Computed values

gas-phase reaction of Ti(N(CH$_{3}$)$_{2}$)4 with H$_{2}$O$_{2}$ to form Ti(N(CH$_{3}$)$_{2}$)3(OOH) and HN(CH$_{3}$)$_{2}$ / ωB97X-D3(BJ) / Ti–O internuclear separation for the new bond in the first-listed product: 1.90 Å / Ti-O Mayer BO (bond formed, product 1): 1.13 / Hirshfeld charge q(Ti) in the first product: 0.49 e / length of the new hydrogen–nitrogen bond in the second reaction product: 1.01 Å / Mayer bond index for the H-N bond formed in the second product: 0.98
second transition state for Ti–O bond breaking in TiO$_{2}$ wet etching by aqueous F⁻ (cluster model Ti(OH)F$_{2}$-OTi(OH)$_{3}$), 3 further explicit waters, etchant at 1 mol/L, a path on which the metal first binds the new group; at this point: H transfer / B3LYP-D4/C-PCM / d(Ti–O) for the bond to the leaving group: 2.087 Å / imag. freq. (abs. value): 774 1/cm